First-principles data

Q: What does PBEsol ΔSCF on r²SCAN+rVV10 geometries give for a C atom (bonded to 3 F and C; one of 2 alike) of intact adsorbed hexafluoroacetylacetone (enol) on amorphous Si₂N₂O terminated with 1.7 NH₂, 3.4 OH and 3.4 NH per nm² (areal coverage of 0.85 per square nanometer) (remark: its lab check passed, but had no case like this; one small patch, and a learned potential made the glass; the surface is metastable, as it has a lower form; at best metastable, as a reacted form is lower)?
A: The C 1s BE (vs. E_vac of the adsorbate-free surface, one-point calibration to experiment) is 297.09 eV.

Task: estimate the HSE06 ΔSCF on r²SCAN+rVV10 geometries result for a C atom (in C4H13HfN2O; bonded to 3 H and N; one of 4 alike) of the adsorbed product of the step O-Hf(NMe2)3* + H2O → O-Hf(NMe2)2(OH)* + HNMe2 (earlier: Hf(NMe2)4 binds at O-H and loses NMe2 as HNMe2) on hydroxylated monoclinic ZrO2(001), with 7.5 bridging OH per nm² (coverage 0.93 per nm²) (remark: not checked against measurements; the product may have lower forms).
Answer: core-level C 1s binding-energy shift relative to C bonded to 3 H and N in gaseous Hf(NMe2)4, a mean over 8 such atoms -0.46 eV

Q: What does DFT-r2SCAN give for an O atom (bonded to 3 In and 1 Ga; 2.34 Å from the defect) at an O vacancy (charge 0; the missing O was bonded to 2 In and 1 Ga; nearest metals Ga at 1.5 Å, In at 2.4 Å, In at 2.5 Å, Zn at 2.9 Å and Ga at 2.9 Å) in amorphous multicomponent oxide with In, Ga and Zn cations in a mole ratio of 2:3:1 (remark: such values missed their lab check; a learned potential made the glass)?
A: The ¹⁷O quadrupole coupling constant (C_Q) is -3.46 MHz and the quadrupole asymmetry parameter η is 0.71.

Q: What does LC-ωPBE-D3(BJ)/SMD//B3LYP-D4 with no outer waters give for the aqueous conversion of [Zr(C2H5O2)(OH)(H2O)5]²⁺ (distorted capped octahedral, singlet, ligand bound by 1 alcohol O, protonated at alcohol O) to [Zr(C2H5O2)(OH)(H2O)4]²⁺ (octahedral, singlet, ligand bound by 1 alcohol O, protonated at alcohol O) (balanced by liquid water; ligand, in any protonation state: ethylene glycol) (remark: not checked against measurements)?
A: The standard ΔG at 25 °C is -8.1 kJ/mol.

Q: What does DFT-HSE06 give for N_O near the SiO₂/GaN polar-face interfaces (2.0 Å into the amorphous SiO2 from interface 2, the N face, (000-1), of GaN against SiO2, at a site bonded to 1 Ga + 1 Si, Fermi level at the VBM of GaN, against N2 molecules and O2 molecules) (remark: one site in one model; not checked against measurements)?
A: The formation energy for a defect charge of +2 is 2.82 eV, the formation energy for a defect charge of +1 is 3.54 eV, the formation energy for a defect charge of 0 is 5.06 eV and the formation energy for a defect charge of -1 is 7.02 eV.

Q: What does DD-RSH-CAM give for Br_P in ordered In₀.₂₅Al₀.₇₅P (#215) (chemically ordered alloy) (remark: this charge state isn't settled)?
A: The nearest-neighbour distance d_NN of Br (neighbour: Al), charge +2 is 2.70 Å, the magnitude of the Br displacement from its lattice site for defect charge +2 is 0.01 Å, the nearest-neighbour distance d_NN of Br (neighbour: Al), charge +1 is 2.65 Å, the magnitude of the Br displacement from its lattice site for defect charge +1 is 0.00 Å, the nearest-neighbour distance d_NN of Br (neighbour: Al), charge 0 is 2.44 Å and the magnitude of the Br displacement from its lattice site for defect charge 0 is 0.94 Å.

Q: What does transition-state theory on rev-vdW-DF2//r²SCAN+rVV10 give for the reaction Si-O-H* + SiCl4 → Si-O-SiCl3* + HCl (next cycle's ligand exchange; following O-H* + SiCl4 → O-SiCl3* + HCl and then O-SiCl3* + H2O → O-SiCl2(OH)* + HCl and then O-SiCl2(OH)* + H2O → O-SiCl(OH)2* + HCl and then O-SiCl(OH)2* + H2O → O-Si(OH)3* + HCl; the grafted Si is bonded to one O of the surface) on α-cristobalite SiO2(101) with 4.9 single silanols per nm² (1.63 nm² cell) (remark: r2SCAN+rVV10 missed its lab check on barriers; a higher saddle may lie on the way)?
A: The base-10 log of the elementary-step rate constant, in s⁻¹, from the adsorbed initial state at 300 °C is 5.6 and the base-10 log of the elementary-step rate constant, in s⁻¹, from the adsorbed initial state at 400 °C is 6.5.

Task: estimate the rev-vdW-DF2 result for an ordered monolayer of the carboxylic acid C11H5F17O2 (R-COOH → RCOO* + ½ H2, R = 1H,1H,2H,2H-perfluorodecyl) on uncoated θ-TaN(0001) whose outermost layer is Ta (packing density 3.84 molecules/nm², 2 per supercell) (remark: this kind of calculation missed its lab check; such changes were mostly too negative; a carboxylate has bent over, and binds through its carbon too).
Answer: Φ_coated − Φ_uncoated -0.55 eV

Task: estimate the r²SCAN molecular dynamics result for one impact of a neutral 50 eV Ar atom on chlorinated monoclinic HfO₂(1̄11) with 2.3 terminal Cl per nm² and 6.9 bridging Cl per nm² (incident along the normal, aimed at a point 0.1 Å from the middle of the widest gap between the top atoms, trajectory axis 0.14 Å from O sitting 0.6 Å below the top and 1.89 Å from Hf sitting 0.1 Å below the top, slab temperature 0 K) (remark: the slab is thin for this impact; one trajectory, not a mean).
Answer: final kinetic energy of the remaining atoms after 337 fs 11.82 eV, final potential energy gain after 337 fs 18.26 eV and heat carried away to the surrounding material via damping during the entire 337 fs simulation 20.32 eV

Task: estimate the r²SCAN+rVV10 result for a shorted capacitor of wurtzite ZnO (0001) between Ti-ended TiC(111) electrodes (8 cation planes thick, rock-salt TiC strained to fit the film, single domain) (remark: not checked against measurements; the electrode is strained by up to 5.7%; an interface reacted; a band edge is near the Fermi level in r2SCAN+rVV10, so carriers may spill into the film).
Answer: zero-field out-of-plane polarisation of the structure at the film centre, referenced to the layered hexagonal structure 89.9 μC/cm2

Task: estimate the LAK on r²SCAN geometries result for the F-43m GaSb host with tin incorporated at 1.56% of the gallium lattice positions (2.7×10²⁰ cm⁻³) (neutral dopants in a periodic supercell, lattice constants fixed at the undoped r2SCAN+rVV10 values, without SOC) (remark: not checked against measurements).
Answer: conduction band edge shift ΔE_c on doping (lowest split level) -0.049 eV, spectral weight of the lowest CBM-derived level 77 %, doping-induced energy shift of the second level from the bottom of the split CB edge manifold 0.030 eV and spectral weight of the second-lowest CBM-derived level 21 %

Q: What does r²SCAN+rVV10 give for the band of the O-H stretch of OH bonded to Ga (the lower in wavenumber of 2 such; one mode per cell) at the reacting site after the step O-GaMe2* + H2O → O-GaMe(OH)* + CH4 (earlier: GaMe3 binds at O-H and loses Me as CH4) on OH-terminated amorphous InGaZnO₄ (6.9 OH nm⁻²) (supercell cross-section 1.2 nm²) (remark: one small patch, and a learned potential made the glass; the product may have lower forms)?
A: The average length of the stretching bonds is 0.967 Å and the bond-projected interatomic force constant in Cartesian coordinates is 47.6 eV/Å².

Task: estimate the ωB97M-V/SMD//B3LYP-D4 result for the aqueous cleavage of the Ge-O bond of GeH3-OH by water (3 further explicit waters, in pure water, associative path) (remark: this method missed its lab check).
Answer: overall free-energy barrier ΔG‡ (25 °C, largest climb from the reactants or any earlier minimum) 99.7 kJ/mol and base-10 logarithm of the per-bond Eyring rate (s⁻¹) in neat water at 25 °C -4.7

Q: What does DFT-r2SCAN give for an O atom (bonded to 1 In and 3 Ga; to 1 In and 2 Ga without the defect; 2.38 Å from the defect) at an O vacancy (charge 0; the missing O was bonded to 2 In and 2 Ga; nearest metals Ga at 1.0 Å, Ga at 2.2 Å, In at 2.2 Å, In at 2.8 Å and Ga at 3.2 Å) in amorphous In-Ga-O with In:Ga = 1:5 (remark: such values missed their lab check; a learned potential made the glass)?
A: The ¹⁷O quadrupole coupling constant (C_Q) is -2.75 MHz and the quadrupole asymmetry parameter η is 0.52.

Q: What does r²SCAN+rVV10 give for the band of the rock of CH3 bonded to Si (mixed with the antisymmetric Si-C stretch of CH3 bonded to Si; the 2nd highest in wavenumber of 3 such; 2 modes per cell) at the reacting site after the step SiMe3(NMe2) → SiMe3* + NMe2* on Cu(111) (clean) (supercell cross-section 0.9 nm²) (remark: such values missed their lab check in r2SCAN+rVV10; the product may have lower forms)?
A: The mean harmonic wavenumber weighted by IR intensity is 724 cm-1 and the harmonic wavenumber ν̃ of the deuterated analogue (D instead of H) is 564 cm-1.

Task: estimate the optB88-vdW on rev-vdW-DF2 geometries result for an ordered monolayer of the phosphonic acid C6H6F9O3P (R-PO(OH)2 → RPO3H* + ½ H2, R = 1H,1H,2H,2H-perfluorohexyl) on unmodified silver (111) (packing density 2.78 molecules/nm², 1 per supercell) (remark: not checked against measurements; noisy by about 0.05 eV).
Answer: bare-substrate work function 4.79 eV

Q: What does PBEsol on r²SCAN geometries give for one impact of a neutral 25 eV H atom on adsorbate-free buckled-dimer Si(100)-p(2×2) surface (normal incidence, impact line 1.79 Å from a top Si atom and 0.84 Å from another Si atom 1.4 Å below the top, slab at 0 K, at peak force on the projectile) (remark: not checked against measurements; the pseudopotentials make the closest collision's repulsion too low; one trajectory, not a mean)?
A: The PE vs. resting slab + distant projectile is 20.35 eV.

Q: What does HSE06 on r²SCAN geometries give for an In atom (bonded to 5 O and 1 H; to 6 O without the defect; 2.03 Å from the defect) at an O vacancy holding two H (charge +2; as one H on metal and a hydroxyl; the missing O was bonded to 4 In; nearest metals In at 2.1 Å, In at 2.3 Å, In at 2.5 Å, In at 2.6 Å and Ga at 3.3 Å) in amorphous multicomponent oxide with In, Ga and Zn cations in a mole ratio of 4:1:1 (remark: such values missed their lab check, which had only other elements; a learned potential made the glass)?
A: The ¹¹⁵In NQCC (C_Q) is -192 MHz.

Q: What does G0W0@ωB97X-D3(BJ)//ωB97X-D3(BJ) give for gaseous TeH(hmds) (name: (bis(trimethylsilyl)amido)hydridotellurium)?
A: The ionization energy of occupied level 1, counted from the highest, degenerate levels grouped is 8.0 eV.

Q: What does ωB97M-V/C-PCM//B3LYP-D4 give for the breaking of the Zr-O bond in a cluster model of ZrO₂, Zr(OH)₃-OZr(OH)₃, on reaction with H₃PO₄ in the aqueous phase (microsolvated by 3 additional H2O, etchant at 1 M, associative route (new group binds the metal first), not the lowest identified) (remark: this method missed its lab check; the metal has fewer neighbors than in many solids, so may react far more easily than its film; the metal may hold too few waters; ωB97M-V's barriers on metals are below measured ones; forms with a further bridge, which can be much lower, were left out)?
A: The overall free-energy barrier ΔG‡ (25 °C, largest climb from the reactants or any earlier minimum) is 74.6 kJ/mol.

Q: What does harmonic transition-state theory on RPBE//rev-vdW-DF2 give for the reaction Co(EtCp)2* → Co(EtCp)* + (EtCp)* on Si-terminated CoSi2(111) precovered with 2.7 N(CH3)2 per nm² (cell cross-section 1.49 nm^2) (remark: may be too fast, as any rise to the separated fragments isn't counted; the reactant is unbound in this method, so this means little)?
A: The base-10 logarithm of the forward reaction rate constant in s⁻¹ at 200 °C is -18.9, the base-10 logarithm of the forward reaction rate constant in s⁻¹ at 300 °C is -13.5 and the base-10 logarithm of the forward reaction rate constant in s⁻¹ at 400 °C is -9.7.

Task: estimate the r²SCAN with HSE06 band edges result for Na on Si's site in HfSiO4 (I41/amd) (remark: the host's gap may be too narrow; the carriers probably lie mostly on the host's atoms).
Answer: transition level ε(+3/+2) measured from the VBM 0.88 eV, transition level ε(+3/+2) measured down from the CBM 6.37 eV, transition level ε(+2/+1) measured from the VBM 1.24 eV, transition level ε(+2/+1) measured down from the CBM 6.00 eV, transition level ε(+1/0) measured from the VBM 1.73 eV and transition level ε(+1/0) measured down from the CBM 5.51 eV

Task: estimate the r²SCAN+rVV10 result for the reaction Y* + 3 HCl(g) + THF(g) → Y vacancy holding 3 H + YCl3(THF)(g) at a top Y atom (originally bonded to 5 O) on clean Y₂O₃(111) slab with the bixbyite structure (1.94 nm^2 surface supercell) (remark: not checked against measurements).
Answer: overall reaction energy per atom removed -1.79 eV

Task: estimate the r²SCAN ΔSCF on r²SCAN+rVV10 geometries result for a C atom (bonded to 3 C and Hf; one of 2 alike) of intact adsorbed Hf(MeCp)2Me(OMe) on amorphous Al₂O₃ surface at a coverage of 7.2 OH per nm² (areal coverage of 0.45 per square nanometer) (remark: its lab check passed, but had no case like this; one small patch, and a learned potential made the glass; the surface is metastable, as it has a lower form; a bond of the surface opens).
Answer: C 1s BE (vs. E_vac of the adsorbate-free surface, one-point calibration to experiment) 289.58 eV

Q: What does DFT-r2SCAN give for a F_O-N_O pair in zircon (ZrSiO₄) (energetically preferred configuration in each charge state) (remark: the supercell may bias an open shell's anisotropy; not checked against measurements)?
A: The min eig(P_ij), elastic dipole tensor, q = +1, E_F − E_VBM = 0 (positive for expansion) is -0.1 eV, the middle of the three eigenvalues of the elastic dipole P, charge state q = +1, Fermi level pinned at the VBM, P > 0 for expansion is 5.6 eV and the largest principal value of the elastic dipole tensor in charge state +1 with the Fermi level at the VBM (positive for lattice expansion) is 10.4 eV.

Q: What does PBE0-D3(BJ)//ωB97X-D3(BJ) give for the gas-phase dissociative ionization e⁻ + HfF(NMe2)3 → HfF(NMe2)2 + NMe2⁺ (rearranged) + 2 e⁻ (remark: not checked against measurements)?
A: The E_th (thermochemical, 0 K) is 9.80 eV.

Q: What does r²SCAN with semicore states give for a Ga atom (bonded to 5 O at 1.87 to 1.97 Å) in non-crystalline Ga₂O₃ (melt-quench model no. 8, without defects) (remark: such values missed their lab check; a learned potential made the glass)?
A: The gallium-71 quadrupolar coupling C_Q is -11.4 MHz.

Q: What does r²SCAN+rVV10 give for a single Sb atom adsorbed on clean TiC(100) (remark: not checked against measurements)?
A: The adsorption energy referenced to the isolated gas-phase atom (negative if bound) is -2.711 eV.

Task: estimate the DFT-r2SCAN result for an In atom (with a share of the trapped electrons; neighbours O at 2.15, 2.18, 2.33 and 2.50 Å; H at 2.40 Å; nearest metal Zn at 2.94 Å; 1.75 Å from the defect) at an O vacancy holding one H (charge -1; as H on metal; the missing O was bonded to 1 In and 3 Zn; nearest metals In at 1.7 Å, Zn at 1.9 Å, Zn at 2.0 Å, Zn at 2.2 Å and Zn at 3.1 Å) in amorphous In-Zn oxide (In:Zn = 1:3) (remark: not checked against measurements; a learned potential made the glass; it may ionize in a larger cell; metals trap two of the electrons, and in HSE06 such forms are almost never as stable as charge +1; without the cell's charged background, about 0.2 eV higher per unit of positive charge; with the core hole its sign may differ).
Answer: initial-state chemical shift of the In 1s binding energy from its mean in the defect-free film 0.13 eV and initial-state In 1s core-level shift (CLS) from the same atom's binding energy in the pristine structure 0.16 eV

Task: estimate the ωB97M-V/SMD//B3LYP-D4 result for the first-order saddle point for OH⁻-induced cleavage of the Ta-O bond of TaO(OH)₂-OTaO(OH)₂ (Ta₂O₅ cluster), in water (1 further explicit water, etchant at 1 mol/L, hydrolysis; at this point: Ta-O breaks).
Answer: Wiberg bond order (WBO) of the tantalum–oxygen bond to the leaving group 0.04, IAO-derived charge of the tantalum center 1.97 e and leaving O atom charge (IAO) -0.84 e

Task: estimate the rev-vdW-DF2 result for an ordered monolayer of the alkyne C20H38 (R-C≡CH → RCC* + ½ H2, R = octadecyl) on unmodified iridium (111) (packing density 5.24 molecules/nm², 1 per supercell) (remark: not checked against measurements).
Answer: bare-substrate work function 5.79 eV

Q: What does PBEsol on HSE06 geometries give for Cl on C's site next to vanadium (V, which isn't a vacancy) on Si's site in 4H-SiC (P63mc) (4H polytype, charge -1, spin 3/2, on the hexagonal site of C and the hexagonal site of Si, about Cs symmetry, nucleus: C with 4 Si at 1.87 to 1.89 Å, 3.3 Å from the atom with the most spin)?
A: The isotropic ¹³C hyperfine coupling constant is 5.97 MHz, the b(¹³C) (where A∥ = a + 2b) is 1.07 MHz and the net spin within the atom's Voronoi cell is 0.031 electrons.